Simulation summary

formula & symmetry & system & functional & remark & result \\
\hline
monoclinic GeAs & C2/m & sheet, 1 layer & DFT-LDA & - & ionisation energy 5.44 eV \\
YScIn$_2$Al$_2$N$_6$ & P3m1 & neutral aluminum monovacancy (site 2 of 2), 36-atom supercell & DFT (PBE) & doubtful: the moment doesn't fit the electron count, so bands are partly filled on this k-mesh & theoretical widest DOS gap near the Fermi level E$_F$ 1.318 eV; theoretical energy of the lowest unoccupied state relative to the highest occupied state 0.000 eV \\
KInTe2 & I4/mcm & (101) surface, 8.3 Å film & DFT (PBE) & - & ionisation energy 4.42 eV \\
CrTiHfN3 & I4mm & - & PET-OMat-S (machine-learned potential) & - & K$_0$ 240 GPa \\